DFT results

[r2SCAN shifted to the HSE06 gap] As2 Gd1 K2 O8 Rb1 (No. 164): refractive index in the long-wavelength limit = 1.68, electronic contribution to the dielectric constant = 2.81, refractive index at 589 nm = 1.70, long-wavelength birefringence = 0.026, birefringence value (Δn) at λ = 589 nm = 0.027, V-number = 53
[r2SCAN+U] B2 Mn1 O6 Sr2 (No. 166): m_e* in the ab plane = 0.66 m_0, electron effective mass along [001] = 0.35 m_0
[r2SCAN+rVV10] Br1 I1 Tl1 (No. 139): average partial charge on thallium by Bader partitioning = 0.68 e, average partial charge on iodine by Bader partitioning = -0.08 e, average partial charge on bromine by Bader partitioning = -0.59 e
[r2SCAN+rVV10 shifted to the HSE06 gap] Ba3 Ce1 P6 Th2 (No. 12): index of refraction along b at a wavelength of 589 nm = 2.92, refractive index at 589 nm in a direction 6° from the a axis = 2.97, 589 nm index of refraction with vibration direction nearly normal to (001) = 2.97
[r2SCAN+U shifted to the HSE06 gap] Bi1 Co1 Mg30 O32 (No. 123): refractive index in the long-wavelength limit = 1.79, electronic contribution to the dielectric constant = 3.20, refractive index at 589 nm = 1.82, long-wavelength birefringence = 0.002, birefringence value (Δn) at λ = 589 nm = 0.003, E_onset (direct absorption, α = 1/μm) = 3.88 eV
[DFT-r2SCAN] C2 Ga2 Mo3 Ti1 (No. 156): computed band-gap energy = 0.00 eV
[r2SCAN+U+rVV10] Ag1 Cl6 Mo1 Rb1 (No. 149): average partial charge on rubidium by Bader partitioning = 0.89 e, average partial charge on silver by Bader partitioning = 0.67 e, average partial charge on molybdenum by Bader partitioning = 2.00 e, average partial charge on chlorine by Bader partitioning = -0.59 e
[r2SCAN+rVV10] Br2 Ca2 S1 (No. 166): electron effective mass = 0.87 m_0